Simulation summary

## dissociation of adsorbed CH<sub>3</sub>OH into adsorbed CH<sub>3</sub>O and H on Ru(10-15) with 1.8 preadsorbed Cp ligands per nm², 1.69 nm² cell
optB88-vdW//rev-vdW-DF2 results
remark: the same calculation in rev-vdW-DF2 missed its lab check on clean surfaces' barriers
barrier height from the adsorbed reactant to the transition state: 0.60 eV
reverse activation barrier from the separately adsorbed products: 1.48 eV

## reaction Hf(Cp)* → Hf* + (Cp)* on Si-terminated HfSi(210) (axes b < c < a)
RPBE//rev-vdW-DF2 results
remark: a much lower path may exist
barrier height from the adsorbed reactant to the transition state: 2.19 eV

## reaction Ni(iPr-amd)2* → Ni(iPr-amd)* + iPr-amd* on Ni/Si-terminated NiSi(111) precovered with 2.6 Si per nm², 1.54 nm² cell, iPr-amd: N,N'-diisopropylacetamidinate
optB88-vdW//rev-vdW-DF2 results
remark: the same calculation in rev-vdW-DF2 missed its lab check on clean surfaces' barriers; the surface itself rearranges; the layer rearranges into a higher form than its reference, and a lower one may exist; the path may rise further; only an estimate, as no saddle converged
barrier height from the adsorbed reactant to the transition state: 1.54 eV

## the reaction SiH3CH3* → CH3* + SiH3* on Si-terminated tetragonal MoSi2(112) precovered with 5.6 I per nm², 1.24 nm² cell
r²SCAN+rVV10//rev-vdW-DF2 results
remark: the same calculation in rev-vdW-DF2 missed its lab check on clean surfaces' barriers; the surface itself rearranges; the barrier may be far too high, as the path may not begin at the reactant's lowest pose; the layer rearranges into a higher form than its reference, and a lower one may exist; the search may have missed a lower arrangement of the layer
barrier height from the adsorbed reactant to the transition state: 2.27 eV
reverse activation barrier from the separately adsorbed products: 2.02 eV

## elementary step cyclo[CCH(O)CHCHCH]* → cyclo[C(O)CCHCHCH]* + H* on the Cu(111) surface
rev-vdW-DF2 results
remark: this method missed its lab check
barrier height from the adsorbed reactant to the transition state: 0.44 eV

## *IrH(CO)<sub>4</sub> → *Ir(CO)<sub>4</sub> + *H on NH*-precovered Ir(111), 5.8 NH* nm⁻², 1.03 nm² cell
optB88-vdW//rev-vdW-DF2 results
remark: the same calculation in rev-vdW-DF2 missed its lab check on clean surfaces' barriers; the layer rearranges into a higher form than its reference, and a lower one may exist; an adsorbed state may be short-lived
barrier height from the adsorbed reactant to the transition state: 0.12 eV

## reaction Rh(CH2CHCHCH2)(Cp)* → Rh(CH2CHCCH2)(Cp)* + H* on Rh(211) precovered with 7.3 CO per nm², 1.78 nm² cell
RPBE//rev-vdW-DF2 results
barrier height from the adsorbed reactant to the transition state: 0.75 eV
saddle-point energy with respect to the gaseous reactant: 0.77 eV

## the reaction Hf(HCl)Cp2(NH)Cl* → HfCp2(NH)Cl* + HCl* on Hf/N-terminated HfN(100)
RPBE//rev-vdW-DF2 results
remark: an adsorbate's ring lies on the surface, and has nearly left its metal; the barrier may be far too high, as the path may not begin at the reactant's lowest pose; a reactant or product has no intact minimum
barrier height from the adsorbed reactant to the transition state: 0.61 eV

## AlF<sub>3</sub>(ads) → AlF<sub>2</sub>(ads) + F(ads) on Al-terminated NiAl(100)
optB88-vdW//rev-vdW-DF2 results
remark: the same calculation in rev-vdW-DF2 missed its lab check
barrier height from the adsorbed reactant to the transition state: 0.44 eV
saddle-point energy with respect to the gaseous reactant: -2.35 eV

## reaction Al(C2H5)3* → Al(C2H5)2* + C2H5* on Al-terminated γ-TiAl(110) precovered with 7.3 Br per nm², 1.37 nm² cell
optB88-vdW//rev-vdW-DF2 results
remark: the same calculation in rev-vdW-DF2 missed its lab check on clean surfaces' barriers; the surface itself rearranges; the layer has a lower arrangement that the search missed; the saddle has no imaginary mode on a rigid slab; may include a further rebuilding of the surface; the saddle is mainly another motion than the bond's breaking
barrier height from the adsorbed reactant to the transition state: 0.42 eV

## reaction Zr(N(CH3)2)3(Cp)* → Zr(cyclo[CCHCHCHCH])(N(CH3)2)3* + H* on Al-terminated D023-ZrAl3(110)
RPBE//rev-vdW-DF2 results
remark: the reactant is unbound in this method, so this means little
barrier height from the adsorbed reactant to the transition state: 0.83 eV

## the reaction AlH3(N(CH3)3)* → AlH3* + N(CH3)3* on Al-terminated RuAl(100) precovered with 7.4 CO per nm², 1.07 nm² cell
rev-vdW-DF2 results
remark: this method missed its lab check on clean surfaces' barriers; only an estimate, as no saddle converged
barrier height from the adsorbed reactant to the transition state: 1.31 eV
saddle-point energy with respect to the gaseous reactant: -1.15 eV
ΔE<sub>a</sub>,app (covered − clean), with gas-phase reference states: 0.20 eV

## C<sub>2</sub>H<sub>4</sub>(ads) → CH<sub>2</sub>CH(ads) + H(ads) on Al-terminated Ni<sub>2</sub>Al<sub>3</sub>(10-11)
RPBE//rev-vdW-DF2 results
barrier height from the adsorbed reactant to the transition state: 1.43 eV
saddle-point energy with respect to the gaseous reactant: 0.26 eV

## reaction acac* → CH3CCHC(CH3)O* + O* on Al/Cu-terminated η2-CuAl(001) (axes b < c < a), acac: acetylacetonate
rev-vdW-DF2 results
remark: this method missed its lab check
barrier height from the adsorbed reactant to the transition state: 0.29 eV

## reaction MoH2Cp2* → MoHCp2* + H* on Mo(321)
optB88-vdW//rev-vdW-DF2 results
remark: the same calculation in rev-vdW-DF2 missed its lab check; an adsorbate's ring lies on the surface, and has nearly left its metal; the barrier may be too low, as DFT didn't follow the whole path; it probably has a faster way to split
barrier height from the adsorbed reactant to the transition state: 0.16 eV

## reaction Co(iPr-amd)2* → Co(iPr-amd)* + iPr-amd* on Si-terminated CoSi2(111) precovered with 4.0 I per nm², 1.49 nm² cell, iPr-amd: N,N'-diisopropylacetamidinate
optB88-vdW//rev-vdW-DF2 results
remark: the same calculation in rev-vdW-DF2 missed its lab check on clean surfaces' barriers; a lower path may have been missed
barrier height from the adsorbed reactant to the transition state: 1.65 eV

## reaction AlCl3* → AlCl2* + Cl* on Al-terminated θ-CuAl2(001) precovered with 2.2 dmap per nm², 1.83 nm² cell, dmap: 1-dimethylamino-2-propoxide
rev-vdW-DF2 results
remark: this method missed its lab check on clean surfaces' barriers; the surface itself rearranges; the layer rearranges into a higher form than its reference, and a lower one may exist
barrier height from the adsorbed reactant to the transition state: 0.56 eV

## CH<sub>3</sub>CH(CH<sub>3</sub>)O* → CH<sub>3</sub>C(CH<sub>3</sub>)O* + H* on Pt(111)
optB88-vdW//rev-vdW-DF2 results
remark: the same calculation in rev-vdW-DF2 missed its lab check
barrier height from the adsorbed reactant to the transition state: 0.23 eV

## the reaction SiCl4* → SiCl3* + Cl* on Si-terminated TaSi2(10-12) precovered with 6.5 CH3 per nm², 1.53 nm² cell
r²SCAN+rVV10//rev-vdW-DF2 results
remark: the same calculation in rev-vdW-DF2 missed its lab check on clean surfaces' barriers; the surface itself rearranges; the barrier may be too low, as DFT didn't follow the whole path
barrier height from the adsorbed reactant to the transition state: 0.95 eV
saddle-point energy with respect to the gaseous reactant: 0.57 eV

## surface reaction CHOH_ads → COH_ads + H_ads on C54-type TiSi<sub>2</sub>(131) terminated by both Si and Ti atoms (axis convention a < b < c)
r²SCAN+rVV10//rev-vdW-DF2 results
remark: the same calculation in rev-vdW-DF2 missed its lab check
barrier height from the adsorbed reactant to the transition state: 0.95 eV

## HCO* dissociation to CH* + O* on the (100) face of Ni-terminated δ-Ni<sub>2</sub>Si, axes chosen so that b < a < c, carrying 15.3 Si per nm², 1.05 nm² cell
r²SCAN+rVV10//rev-vdW-DF2 results
remark: the same calculation in rev-vdW-DF2 missed its lab check on clean surfaces' barriers
barrier height from the adsorbed reactant to the transition state: 0.67 eV
reverse activation barrier from the separately adsorbed products: 2.60 eV
ΔE<sub>a</sub>,app (covered − clean), with gas-phase reference states: -0.77 eV